Simulation summary

Formula	Case	Functional	Remark	Minimum adsorbate–surface Cl–Si distance [Å]
atomic Cl adsorbed on Si-terminated tetragonal MoSi2(112) precovered with 3.2 CH per nm²	1.24 nm² of surface per periodic cell	rev-vdW-DF2	-	2.12
atomic Cl adsorbed on Si-terminated C54-TiSi2(111) precovered with 7.3 Cl per nm²	1.36 nm² of surface per periodic cell	rev-vdW-DF2	the surface itself rearranges; an adsorbed state may be short-lived; the layer has a lower arrangement that the search missed; may include a further rebuilding of the surface	2.09